- gas-phase reaction SnEt3 → SnEt2 + Et: ωB97M(2)//PBE0-D3(BJ) bond dissociation enthalpy at 298 K 156.2 kJ/mol
- gas-phase reaction InH3(C2H4) → InH3 + C2H4: a collision-limit estimate on ωB97M(2)//PBE0-D3(BJ) (remark: not checked against measurements) log10 of an upper bound on the high-pressure rate constant in s⁻¹ (200 °C) 12.0, log10 of an upper bound on the high-pressure rate constant in s⁻¹ (300 °C) 12.6, log10 of an upper bound on the high-pressure rate constant in s⁻¹ (400 °C) 13.0
- hexagonal InAs in #186, (0001) I3 (T2) stacking fault, repeated every 57 Å: TASK on r2SCAN geometries (remark: not checked against measurements; a shift away from the gap comes only from the repetition) calculated band gap narrowing 0.009 eV, valence band edge relative to the perfect crystal's -0.003 eV, conduction band edge relative to the perfect crystal's -0.012 eV
- the first transition state in the aqueous oxidation of the Si-Si bond of SiH2(OH)-SiH(SiH3)2 (a cluster model of silicon) by HO2⁻, 3 further explicit waters, etchant at 1 mol/L, multistep oxidation; at this point: Si-O forms: ωB97M-V/SMD//B3LYP-D4 Si-Si Wiberg bond order (bond to the leaving group) 0.92, intrinsic atomic orbital charge on the central Si 0.91 e, intrinsic atomic orbital charge on the leaving Si -0.04 e, Si-O Wiberg bond order (forming bond) 0.18
- bare RuAl (110) substrate, Cl atom (in Cl2Si; bonded to Si; one of 2 alike) of reacted SiHCl3 (split into Cl2Si (on Ru), H (on Ru) and Cl (on Al and Ru)), coverage 1.00 per nm²: RPBE ΔSCF on r2SCAN+rVV10 geometries (remark: its lab check passed, but had no case like this; other products may be lower) core-level Cl 2p3/2 binding energy (from the Fermi level, calibrated to one measured line) 198.60 eV
- gas-phase dissociative ionization e⁻ + Si(OH)(OtBu) → Si(OH)⁺ + OtBu + 2 e⁻: B2GP-PLYP-D3(BJ)//ωB97X-D3(BJ) (remark: not checked against measurements) thermochemical threshold energy at 0 K 11.48 eV
- free-standing wz-ZnO(10-10) (bulk space group P6_3mc, thickness of 3 cation layers), bare: r2SCAN+rVV10 (remark: not checked against measurements) mean cation Bader charge in cation layer 1 (counted from the surface, mean of both faces) 1.24 e, mean cation Bader charge in cation layer 2 (counted from the surface, mean of both faces) 1.25 e
- 3C polytype of SiC (F-43m) with arsenic substituting for 6.25% of the carbon at a dopant density of 3.0×10²¹ cm⁻³, periodic array of neutral dopants, at the undoped r2SCAN lattice, no spin-orbit coupling: r2SCAN meta-GGA (remark: not checked against measurements) shift on doping of the lowest level into which the conduction band edge splits -0.776 eV, spectral weight of the lowest level into which the conduction band edge splits 32 %, shift on doping of the second-lowest level into which the conduction band edge splits 0.080 eV, spectral weight of the second-lowest level into which the conduction band edge splits 66 %
- tetragonal TiAlN2 in #141, diffusion of N-site Zn via N vacancies, an ordered alloy: RPBE on r2SCAN geometries (remark: the same calculation in r2SCAN missed its lab check) activation energy of diffusion at a fixed vacancy concentration 2.23 eV
- gaseous Al(NEt2)3, name: tris(diethylamido)aluminium: ωB97X-D3(BJ) Al-N distance (center to ligand) 1.784 Å, smallest N-Al-N angle 116 degrees, largest N-Al-N angle 126 degrees
- H-terminated Si(001)-(2×1) except at the reaction site, reaction CH3* + H* → CH4(g) (recombinative desorption) at neighbouring atoms of two dimers in one row (Si-CH3 and Ge-H), 2.36 nm² cell: transition-state theory on HSE06-D3(BJ)//r2SCAN+rVV10 (remark: r2SCAN+rVV10 missed its lab check on barriers; a state with two lone dangling bonds may have a lower, spin-polarized form) log10 of the rate constant of crossing the barrier in s⁻¹ (400 °C) -7.2, log10 of the rate constant of crossing the barrier in s⁻¹ (600 °C) -2.5, log10 of the rate constant of crossing the barrier in s⁻¹ (800 °C) 0.4, log10 of the rate constant of crossing the barrier in s⁻¹ (1000 °C) 2.5
- 3C-SiC, Gd-for-Si substitution, charge -1, no free-carrier scattering, 1e20 defects/cm³, 300 K, relaxation-time approximation: HSE06 (partly with r2SCAN force constants) + T-matrix and Boltzmann transport (remark: the same calculation in r2SCAN missed its lab check on dopants that give free carriers; the defect's scattering is probably a little low; from a small supercell, whose images affect the defect strongly) phonon frequency (below which 50% of the heat is carried) 6.1 THz, phonon mean free path (below which 50% of the heat is carried) 86 nm